First-principles data

Q: What does r²SCAN give for an ordered alloy with rhenium at a site fraction x = 1/16 on the molybdenum sublattice of molybdenum (Im-3m) (neutral Mo15Re cell of symmetry Pm-3m, in tension along [100], other stresses relaxed)?
A: The transverse strain (along [010], at 1% tensile strain) is -0.3 %, the transverse strain (along [010], at 2.5% tensile strain) is -0.6 %, the transverse strain (along [010], at 5% tensile strain) is -1.2 %, the transverse strain (along [010], at 7.5% tensile strain) is -1.8 %, the transverse strain (along [010], at 10% tensile strain) is -2.5 % and the transverse strain (along [010], at 12.5% tensile strain) is -3.3 %.

Task: estimate the PBE0-D3(BJ)//ωB97X-D3(BJ) result for the gas-phase ligand exchange Rh(hfac)(CO)2 + SiH2Cl2 → RhH(CO)2 + SiHCl2OC(CF3)(CHC(CF3)(O)) (hfac: hexafluoroacetylacetonate) (remark: not checked against measurements; the saddle lies below the separated products).
Answer: activation enthalpy at 298 K (from separated reactants, singlet path) 77.5 kJ/mol

Task: estimate the HSE06 on r²SCAN geometries result for an O atom (bonded to 1 Ga and 2 Zn; 3.62 Å from the defect) at interstitial H (charge -1; as a hydroxyl; nearest metals Zn at 2.3 Å, Zn at 2.4 Å, Zn at 2.6 Å, Ga at 2.6 Å and Zn at 2.6 Å) in amorphous gallium-zinc oxide (1:5 Ga:Zn) (remark: such values missed their lab check; a learned potential made the glass; metals trap two of the electrons, and in HSE06 such forms are almost never as stable as charge +1; includes a lasting rearrangement of the glass; the sign means little, as η is near 1).
Answer: quadrupole coupling C_Q of ¹⁷O -4.75 MHz

Q: What does r²SCAN+rVV10 give for an O atom (in C4H13HfO4; bonded to H, C and Hf) of reacted Hf(OMe)4 (turned into C4H13HfO4 (with H from the slab, on O)) on amorphous SiO2 with 2.1 OSiMe3 and 2.1 OH per nm² (coverage 0.69 per nm²) (remark: one small patch, and a learned potential made the glass; the surface is metastable, as it has a lower form; other products may be lower)?
A: The bond length O-H is 0.97 Å, the bond length O-C is 1.44 Å, the bond length O-Hf is 2.37 Å and the height above the adsorbate-free surface's top heavy atom is -2.6 Å.

Task: estimate the r²SCAN result for an O atom (bonded to 4 Zn; 3.38 Å from the defect) at interstitial H (charge -1; as a hydroxyl; nearest metals Zn at 2.4 Å, Zn at 2.6 Å, Zn at 2.6 Å, Zn at 2.6 Å and Zn at 2.7 Å) in amorphous gallium-zinc oxide (1:2 Ga:Zn) (remark: not checked against measurements; a learned potential made the glass; metals trap two of the electrons, and in HSE06 such forms are almost never as stable as charge +1; includes a lasting rearrangement of the glass; without the cell's charged background, about 0.2 eV higher per unit of positive charge; with the core hole its sign may differ).
Answer: initial-state O 1s binding-energy shift (relative to its element's mean in the defect-free film) 0.33 eV and initial-state O 1s binding-energy shift (relative to the same atom without the defect) -0.18 eV

Q: What does transition-state theory on r²SCAN+rVV10 give for a single Au adatom at a B step (with a triangular microfacet) of Mg(0001) (remark: this method missed its lab check on barriers; the adatom is metastable, as it's lower once it enters or rearranges the surface)?
A: The rate per path of descending the step by a hop (25 °C) is 830000 s⁻¹, the rate per path of descending the step by a hop (100 °C) is 1.5e+07 s⁻¹, the rate per path of descending the step by a hop (250 °C) is 4.2e+08 s⁻¹ and the rate per path of descending the step by a hop (400 °C) is 2.6e+09 s⁻¹.

Task: estimate the r²SCAN+rVV10 result for the etch step (*Ge)(*GeH)2Ge• + CH3F(g) → (*Ge)(*GeH)2GeF + CH3(g) (the dangling bond taking F from CH3F) on H-covered Ge(110) with one adatom bound to each topmost Ge (1.36 nm² cell).
Answer: change in the cell's outward dipole (at the transition state, from the surface before the step) 0.22 e Å, Hirshfeld charge of the reacting Ge atom (at the transition state) 0.10 e, Hirshfeld charge of the reacting C atom (at the transition state) -0.03 e, Hirshfeld charge of the reacting F atom (at the transition state) -0.17 e and change in the cell's outward dipole (after the step, with any gaseous product gone, from the surface before the step) -0.14 e Å

Task: estimate the PBE0-D3(BJ)//ωB97X-D3(BJ) result for gaseous MoCl3(NCMe)⁻ (triplet, rearranged, anion of: (acetonitrile)trichloromolybdenum).
Answer: electronic energy of the quintet relative to the triplet 0.31 eV